First-principles data

HgCd3Se3Te (space group P3m1) (on the lattice of HgZn3Se3Te) was studied in DFT (PBEsol), where its calculated band gap equals 0.0 eV.